Calculated properties

Sc-Pd-Zn compound ScPdZn (Cmcm, #63) / GGA-PBEsol / line resistivity at 8 nm linewidth and 300 K (square cross-section): 23.0 μΩ-cm